Calculated properties

According to r²SCAN, a Zn atom (bonded to 5 O; 3.92 Å from the defect) at an O vacancy (charge +2; the missing O was bonded to 4 Zn; nearest metals Zn at 2.1 Å, Zn at 2.4 Å, Zn at 2.6 Å, Zn at 3.0 Å and Ga at 3.2 Å) in non-crystalline Ga-Zn oxide of metal composition Ga:Zn = 1:5 (remark: not checked against measurements; a learned potential made the glass; includes a lasting rearrangement of the glass; without the cell's charged background, about 0.2 eV higher per unit of positive charge; with the core hole its sign may differ) has an initial-state Zn 1s binding-energy shift (relative to its element's mean in the defect-free film) of 0.05 eV and an initial-state Zn 1s binding-energy shift (relative to the same atom without the defect) of -0.05 eV. At the r²SCAN level, a Zn atom (bonded to 4 O; 3.16 Å from the defect) at interstitial H (charge -1; as H on metal; nearest metals Zn at 1.7 Å, In at 2.0 Å, Zn at 2.5 Å, Zn at 3.2 Å and In at 3.3 Å) in non-crystalline In-Zn oxide of metal composition In:Zn = 5:1 (remark: not checked against measurements; a learned potential made the glass; usually not the lowest form at this charge; without the cell's charged background, about 0.2 eV higher per unit of positive charge; with the core hole its sign may differ) shows an initial-state Zn 1s binding-energy shift (relative to its element's mean in the defect-free film) of -0.09 eV and an initial-state Zn 1s binding-energy shift (relative to the same atom without the defect) of -0.09 eV. At the r²SCAN level, a Zn atom (bonded to 4 O; 3.75 Å from the defect) at an O vacancy holding one H (charge +1; as H on metal; the missing O was bonded to 2 In and 1 Zn; nearest metals Zn at 1.8 Å, In at 2.0 Å, In at 2.3 Å, In at 3.2 Å and Zn at 3.5 Å) in non-crystalline In-Zn oxide of metal composition In:Zn = 1:2 (remark: not checked against measurements; a learned potential made the glass; without the cell's charged background, about 0.2 eV higher per unit of positive charge; with the core hole its sign may differ) shows an initial-state Zn 1s binding-energy shift (relative to its element's mean in the defect-free film) of 0.04 eV and an initial-state Zn 1s binding-energy shift (relative to the same atom without the defect) of -0.05 eV. According to r²SCAN, a Zn atom (bonded to 4 O; 3.87 Å from the defect) at an O vacancy holding one H (charge -1; as H on metal; the missing O was bonded to 2 In and 2 Zn; nearest metals Zn at 1.9 Å, In at 2.1 Å, Zn at 2.7 Å, In at 3.0 Å and Ga at 3.2 Å) in In-Ga-Zn oxide (amorphous, 1:1:2 metal atomic ratio) (remark: not checked against measurements; a learned potential made the glass; metals trap two of the electrons, and in HSE06 such forms are almost never as stable as charge +1; without the cell's charged background, about 0.2 eV higher per unit of positive charge; with the core hole its sign may differ) has an initial-state Zn 1s binding-energy shift (relative to its element's mean in the defect-free film) of 0.19 eV and an initial-state Zn 1s binding-energy shift (relative to the same atom without the defect) of 0.01 eV. At the r²SCAN level, a Zn atom (with a share of the trapped electrons; neighbours O at 1.99, 2.01 and 2.08 Å; nearest metal In at 2.69 Å; 1.78 Å from the defect) at an O vacancy holding one H (charge -1; as H on metal; the missing O was bonded to 1 In and 2 Zn; nearest metals Zn at 1.8 Å, In at 1.9 Å, Zn at 1.9 Å, In at 3.1 Å and Ga at 3.5 Å) in In-Ga-Zn oxide (amorphous, 3:1:2 metal atomic ratio) (remark: not checked against measurements; a learned potential made the glass; it may ionize in a larger cell; metals trap two of the electrons, and in HSE06 such forms are almost never as stable as charge +1; without the cell's charged background, about 0.2 eV higher per unit of positive charge; with the core hole its sign may differ) shows an initial-state Zn 1s binding-energy shift (relative to its element's mean in the defect-free film) of 0.77 eV and an initial-state Zn 1s binding-energy shift (relative to the same atom without the defect) of 0.75 eV. At the r²SCAN level, a Zn atom (bonded to 4 O; to 5 O without the defect; 2.32 Å from the defect) at an O vacancy (charge 0; the missing O was bonded to 3 In and 1 Zn; nearest metals In at 1.9 Å, Zn at 2.3 Å, In at 2.4 Å, In at 2.5 Å and Zn at 2.8 Å) in In-Ga-Zn oxide (amorphous, 2:1:3 metal atomic ratio) (remark: not checked against measurements; a learned potential made the glass; it may ionize in a larger cell; with the core hole its sign may differ) shows an initial-state Zn 1s binding-energy shift (relative to its element's mean in the defect-free film) of 0.28 eV and an initial-state Zn 1s binding-energy shift (relative to the same atom without the defect) of 0.48 eV. At the r²SCAN level, a Zn atom (neighbours O at 1.97, 2.04 and 2.04 Å; H at 1.58 Å; nearest metal Zn at 2.76 Å; 1.58 Å from the defect) at an O vacancy holding one H (charge -1; as H on metal; the missing O was bonded to 1 In and 2 Zn; nearest metals Zn at 1.8 Å, In at 2.4 Å, Zn at 2.4 Å, In at 3.4 Å and Zn at 3.7 Å) in non-crystalline In-Zn oxide of metal composition In:Zn = 1:1 (remark: not checked against measurements; a learned potential made the glass; it may ionize in a larger cell; metals trap two of the electrons, and in HSE06 such forms are almost never as stable as charge +1; without the cell's charged background, about 0.2 eV higher per unit of positive charge; with the core hole its sign may differ) shows an initial-state Zn 1s binding-energy shift (relative to its element's mean in the defect-free film) of 0.67 eV and an initial-state Zn 1s binding-energy shift (relative to the same atom without the defect) of 0.91 eV. At the r²SCAN level, a Zn atom (bonded to 4 O; 3.20 Å from the defect) at interstitial H (charge -1; as a hydroxyl; nearest metals Ga at 2.4 Å, Ga at 2.6 Å, Zn at 2.6 Å, Zn at 2.8 Å and Zn at 3.0 Å) in non-crystalline Ga-Zn oxide of metal composition Ga:Zn = 1:2 (remark: not checked against measurements; a learned potential made the glass; metals trap two of the electrons, and in HSE06 such forms are almost never as stable as charge +1; without the cell's charged background, about 0.2 eV higher per unit of positive charge; with the core hole its sign may differ) shows an initial-state Zn 1s binding-energy shift (relative to its element's mean in the defect-free film) of 0.13 eV and an initial-state Zn 1s binding-energy shift (relative to the same atom without the defect) of 0.12 eV.